SrCdZnP2 (P21/m) was studied in r²SCAN, where its energy of formation equals -0.78 eV per atom.